{"compound": "LiTaTe2", "space_group": "P63/mmc", "method": "DFT (LDA)", "wavenumber of the lowest-lying optical phonon at the Brillouin zone centre (negative if imaginary) [1/cm]": 34.28}
{"compound": "HfNb4", "space_group": "R-3m", "system": "lattice parameters set to TiNb4 values", "method": "hybrid DFT (HSE06)", "theoretical VBM–CBM gap [eV]": 0.00}
{"compound": "ordered Cd0.6Zn0.4Se0.8Te0.2", "space_group": "Cm", "system": "pressurized to 2 GPa", "method": "HISS", "theoretical VBM–CBM gap [eV]": 2.01}
{"compound": "GdIr2Ga2", "space_group": "I4/mmm", "system": "under uniaxial strain of -1% in the [001] direction", "method": "PBEsol+SOC", "average DOS within approximately ±0.2 eV of the Fermi level [states/eV per atom]": 0.543, "highest spin magnetic moment among all atomic sites [Bohr magnetons]": 6.763, "maximum magnitude of the site-projected orbital moment [Bohr magnetons]": 0.038}
{"compound": "Fr2AsCl5", "space_group": "I4mm", "method": "DFT-PBEsol", "compression modulus [GPa]": 10}
{"compound": "NiAs-type scandium monotelluride", "method": "DFT (LDA)", "average DOS within approximately ±0.2 eV of the Fermi level [states/eV per atom]": 0.750, "Fermi velocity averaged over the Fermi surface [10⁵ m/s]": 3.488}
{"compound": "MgScCu2", "space_group": "Fm-3m", "method": "SevenNet-l3i5 (machine-learned potential)", "V/N [Å³ per atom]": 16.1}
{"compound": "VFeP", "space_group": "P63/mmc", "method": "DFT-PBEsol", "compression modulus [GPa]": 257}
{"compound": "ordered In0.2Al0.8P0.8As0.2", "space_group": "R3m", "system": "uniaxial ε_[1-100] = +2%, ε⊥ = 0", "method": "DFT (r2SCAN)", "theoretical smallest valence-to-conduction band gap at the same k-point [eV]": 2.303}
{"compound": "ScPdAg", "space_group": "Cmcm", "system": "strained +1.5% in shear between [010] and [100]", "method": "DFT-PBEsol", "remark": "without LO-TO splitting", "maximum zone-center phonon frequency (no LO-TO splitting) [1/cm]": 248}
{"compound": "ordered BaZnSi0.5Ge0.5", "space_group": "P-6m2", "method": "hybrid DFT (HSE06)", "remark": "doubtful: it includes the strain energy of another functional's geometry", "formation energy from the elements [eV per atom]": -0.48}
{"compound": "BiInF4", "space_group": "C2/c", "system": "on the lattice of LuInF4", "method": "DFT (r2SCAN)", "average nearest-neighbor distance [Å]": 2.280, "average distance from the Bi site to its 6 nearest neighbors [Å]": 2.262}
{"compound": "AlAg", "space_group": "Pmmn", "method": "DFT (r2SCAN)", "EPC constant λ": 0.260, "electronic MFP λe (T = 300 K) [nm]": 21.93}
{"compound": "TiNbVBi", "space_group": "I4/mmm", "system": "+0.5% biaxial strain in the (100) plane", "method": "optB88-vdW", "average DOS within approximately ±0.2 eV of the Fermi level [states/eV per atom]": 0.827}
{"compound": "ordered Cd0.5Hg0.5Se0.25S0.25Te0.5", "space_group": "Pm", "method": "PET-OMat-S (machine-learned potential)", "V/N [Å³ per atom]": 32.4}
{"compound": "ordered In0.4Al0.6P", "space_group": "I-4m2", "method": "PET-OMAD-S (machine-learned potential)", "c44 [GPa]": 45.69, "νH": 0.297, "Vickers hardness HV from an empirical formula [GPa]": 5.339, "vL (polycrystal) [km/s]": 5.945, "transverse elastic wave velocity in the polycrystal [km/s]": 3.193, "Debye temperature from elastic constants [K]": 377.2}
{"compound": "PbCdSnS3", "space_group": "P3m1", "system": "+1.5% biaxial strain in (0001), no Poisson relaxation", "method": "hybrid DFT (HSE06)", "theoretical smallest valence-to-conduction band gap at the same k-point [eV]": 1.024, "strain energy [meV per atom]": 4.296, "direction-averaged in-plane stress σip (positive for tension) [GPa]": 1.824}
{"compound": "FrLi3S2", "space_group": "P-3m1", "system": "ε_biax = -1% in the (10-10) plane", "method": "DD-PBE0", "theoretical smallest valence-to-conduction band gap at the same k-point [eV]": 5.120}
{"compound": "BaSbBi", "space_group": "Cmmm", "system": "pressurized to 4.5 GPa", "method": "DFT (r2SCAN)", "a-axis lattice constant [Å]": 4.491, "b-axis lattice constant [Å]": 18.16, "cell length c [Å]": 4.820, "density ρ [g/cm3]": 7.908, "average nearest-neighbor distance [Å]": 3.243, "average distance from the Bi site to its 2 nearest neighbors [Å]": 3.027}
{"compound": "Hf4N3O", "space_group": "Cmmm", "method": "DFT (LDA)", "average DOS within approximately ±0.2 eV of the Fermi level [states/eV per atom]": 0.338}
{"compound": "CoCuSn2", "space_group": "I-4m2", "method": "DFT (r2SCAN)", "net magnetic moment μ [μ_B/atom]": 0.36}
{"compound": "ordered WAl0.5In0.5O4", "space_group": "Cm", "method": "PET-OMat-S (machine-learned potential)", "remark": "doubtful: it relaxed to a cell whose proportions differ from the given one's by over 8%", "V/N [Å³ per atom]": 11.6}
{"compound": "LaYCuZn", "space_group": "P4mm", "system": "lattice parameters set to LaYAuZn values", "method": "DFT-PBEsol", "ρλ figure of merit for basal-plane transport [10⁻¹⁶ Ω m²]": 12.22, "ρλ along the c-axis [10⁻¹⁶ Ω m²]": 15.70}
{"compound": "TaWSe3Te", "space_group": "P3m1", "method": "r2SCAN+rVV10", "V/N [Å³ per atom]": 22.7}